* threefold-coordinated oxygen vacancy adjacent to Nb and Sr in HfO₂ at Δμ(O) = −1 eV: VASP (PBEsol, Makov-Payne) adiabatic detrapping energy of the first captured electron 1.54 eV, E_opt of the first trapped electron 2.44 eV, correlation energy U of the defect center 0.478 eV, E_bind 1.98 eV